First-principles data

PBE+U run on åkermanite-type Sr₂FeSi₂O₇ finished: a-axis lattice constant = 8.213 Å, unit-cell edge length c = 5.195 Å
DFT (PBE) run on ordered Ge₀.₇₅Si₀.₂₅O₂ (Cmmm), +1.5% biaxial strain in the (100) plane finished: a-axis lattice constant = 6.208 Å, unit-cell parameter b = 6.357 Å, unit-cell edge length c = 5.799 Å, D_calc = 5.427 g cm⁻³, mean nearest-neighbour (NN) spacing = 1.860 Å, shortest bond length from O to its first coordination sphere = 1.823 Å
PBE+D3(BJ) run on ordered WS₁.₂₅Te₀.₇₅ (Cm) finished: a-axis lattice constant = 26.50 Å, unit-cell parameter b = 3.280 Å, unit-cell edge length c = 5.617 Å, D_calc = 8.815 g cm⁻³, mean nearest-neighbour (NN) spacing = 2.481 Å, β (conventional cell) = 99.50 °
DFT (PBEsol) run on AuLaSSe (Amm2), at 1 GPa finished: a-axis lattice constant = 3.925 Å, unit-cell parameter b = 3.888 Å, unit-cell edge length c = 11.67 Å, D_calc = 8.338 g cm⁻³, mean nearest-neighbour (NN) spacing = 2.691 Å, ⟨d⟩ from the La site to its 8 NNs = 3.010 Å
DFT (PBEsol) run on Mg₂CdO₃ (C2/m), -1.5% biaxial strain in the (100) plane finished: a-axis lattice constant = 13.75 Å, unit-cell parameter b = 3.049 Å, unit-cell edge length c = 6.168 Å, D_calc = 5.518 g cm⁻³, mean nearest-neighbour (NN) spacing = 2.118 Å, shortest bond length from Cd to its first coordination sphere = 2.263 Å
DFT (PBE) run on GeBiSbTe4 (I-4m2) finished: a-axis lattice constant = 6.184 Å, unit-cell edge length c = 12.15 Å, D_calc = 6.530 g cm⁻³, mean nearest-neighbour (NN) spacing = 3.050 Å, shortest bond length from Sb to its first coordination sphere = 3.082 Å, longest center-to-vertex distance in the Sb coordination polyhedron = 3.093 Å
DFT (PBE) run on InGaAlN₃ (P3m1), -0.75% biaxial strain in the (0001) plane finished: a-axis lattice constant = 3.267 Å, unit-cell edge length c = 8.188 Å, D_calc = 5.562 g cm⁻³, mean nearest-neighbour (NN) spacing = 1.964 Å, shortest bond length from Ga to its first coordination sphere = 1.974 Å, longest center-to-vertex distance in the Ga coordination polyhedron = 1.997 Å
DFT (PBEsol) run on Cd2SeTe (Cm), +1% biaxial strain in the (001) plane finished: a-axis lattice constant = 23.31 Å, unit-cell parameter b = 4.496 Å, unit-cell edge length c = 7.207 Å, D_calc = 5.689 g cm⁻³, mean nearest-neighbour (NN) spacing = 2.703 Å, shortest bond length from Te to its first coordination sphere = 2.788 Å
DFT (LDA) run on GaB2N2As (Cm), +2.4% biaxial strain in the (001) plane finished: a-axis lattice constant = 10.01 Å, unit-cell parameter b = 3.092 Å, unit-cell edge length c = 4.337 Å, D_calc = 5.305 g cm⁻³, mean nearest-neighbour (NN) spacing = 1.725 Å, shortest bond length from N to its first coordination sphere = 1.565 Å
DFT (PBEsol) run on Ga₃NPAs (Cm) finished: a-axis lattice constant = 12.22 Å, unit-cell parameter b = 3.674 Å, unit-cell edge length c = 5.150 Å, D_calc = 5.210 g cm⁻³, mean nearest-neighbour (NN) spacing = 2.113 Å, β (conventional cell) = 114.9 °
DFT (PBEsol) run on Cs₃AuTe (P6₃/mmc), at 1 GPa finished: a-axis lattice constant = 8.166 Å, unit-cell edge length c = 9.213 Å, D_calc = 4.515 g cm⁻³, mean nearest-neighbour (NN) spacing = 3.566 Å, shortest bond length from Cs to its first coordination sphere = 3.436 Å, longest center-to-vertex distance in the Cs coordination polyhedron = 3.436 Å
DFT (PBEsol) run on ordered Cd₀.₅Zn₀.₅O (P4̄m2) finished: a-axis lattice constant = 3.366 Å, unit-cell edge length c = 4.906 Å, D_calc = 6.268 g cm⁻³, mean nearest-neighbour (NN) spacing = 2.036 Å